Computed values

1. WMoN2 (tungsten molybdenum nitride) (space group No. 26), substitutional Ti on the Mo site, 1 in 8: r²SCAN a-axis lattice constant 2.851 Å, b-axis length 5.001 Å, c-axis length 5.655 Å, average distance from the dopant site to its 6 nearest neighbors 2.177 Å, ΔV_atom/V_atom -0.367 %
2. HfO2 (space group P42/nmc), (100) surface, 7.2 Å film: PW91 computed band gap 3.8 eV [measured: bulk HfO2 (phase not stated): band gap = 5.8 eV]
3. SnSi5 (tin silicide) (space group No. 156), substitutional As on the Si site (site 2 of 5), 1 in 20: PBE+SOC substitution energy E_sub 0.3 eV
4. LuScNi2Sb2 (lutetium scandium nickel antimonide) (space group No. 160), (11-20)-oriented surface, 6.5 Å film: SevenNet-l3i5+D3(BJ) (machine-learned potential) E_surf 1.7 J/m²